First-principles data

| Formula | System | Functional | Remark | Result |
|---|---|---|---|---|
| Cl-covered GaN(0001), θ = 0.75 per top Ga atom | one impact of a neutral 15 eV Ar atom, incidence 0° from the normal, target 0.1 Å from the outermost atom, Cl, straight path 0.13 Å from Cl elevated 2.1 Å above the top and 0.40 Å from Ga at the top, T_slab = 0 K | RPBE molecular dynamics | not checked against measurements; one trajectory, not a mean | maximum depth d_max of Ar below the topmost host atom (negative above it) -3.52 Å; highest recoil energy among substrate atoms 8.44 eV |
| dimerized Si(100) (2×1) with a single F chemisorbed on every dimer atom | one impact of a neutral 50 eV Ar atom, normal incidence, aimed 0.1 Å from the middle of the widest gap between the top atoms, path passing 1.89 Å from Si 1.2 Å below the top and 0.15 Å from Si 2.5 Å below the top, slab at 0 K | r²SCAN molecular dynamics | the slab is thin for this impact; one trajectory, not a mean | maximum depth d_max of Ar below the topmost host atom (negative above it) 3.51 Å |
| monolayer of WS2 | one impact of a neutral 50 eV Ar atom, incident along the normal, aimed at a point 0.1 Å from the highest atom, which is S, on a line that passes 0.10 Å from S at the top and 1.73 Å from W 1.6 Å below the top, slab at 0 K | RPBE molecular dynamics | not checked against measurements; one trajectory, not a mean | maximum depth d_max of Ar below the topmost host atom (negative above it) -0.66 Å; highest recoil energy among substrate atoms 32.81 eV |